First-principles data

Crystal, Symmetry, Case, Method, Remark, Result
C, "Fd-3m, no. 227", "complex of a substitutional Si atom and a C self-interstitial (Si_C–C_i), charge +1, spin 1/2, about Cs symmetry, nucleus: C with 3 C at 1.30 to 1.44 Å, part of the defect and with the most spin", PBEsol on HSE06 geometries, -, A_iso(¹³C) 112 MHz; ¹³C anisotropic hyperfine parameter b (A∥ = a + 2b) 60.7 MHz; local spin population from Voronoi analysis 0.516 electrons
4H-SiC, -, "complex of Mg replacing Si and Mg replacing Si (MgSi–MgSi), 4H polytype, charge +1, spin 5/2, on the hexagonal site of Si and the quasi-cubic site of Si, about Cs symmetry, nucleus: C with 3 Si at 1.84 to 1.86 Å and 1 Mg at 2.11 Å, 3.46 Å from the atom with the most spin, mean of 2 alike", r²SCAN on HSE06 geometries, in a test radical the isotropic part was over 25% off the all-electron value, A_iso(¹³C) 12.5 MHz; ¹³C anisotropic hyperfine parameter b (A∥ = a + 2b) 8.22 MHz